| Formula | Case | Method | Remark | Common logarithm of the uptake rate on bare Si normalized to that on SiOCH at 400 °C |
|---|---|---|---|---|
| bare Si(100), with buckled dimers (p(2×2)) versus methylated amorphous SiO2 (a model of SiOCH), with 2.8 Si-CH3 and 1.4 OH per nm² | initial uptake of BCl3 with no inhibitor, precursor at 10 Pa | transition-state theory on optB88-vdW//r2SCAN+rVV10 (no better than guessing on published processes) | r2SCAN+rVV10 missed its lab check on sticking probabilities; first steps on ideal surfaces, not a film's selectivity; one patch of a glass that a learned potential made; the slab may have a lower form; this approach missed its lab check on selectivity; uptake on bare Si may be too high | 4.2 |